We ran LDA on an Ir dopant on a Ru site (Ir_{Ru}) in Ta-Ru-Al compound TaRu2Al (No. 123) (1 in 16) (remark: doubtful: it includes the strain energy of another functional's geometry) and found that its substitution energy is -0.04 eV.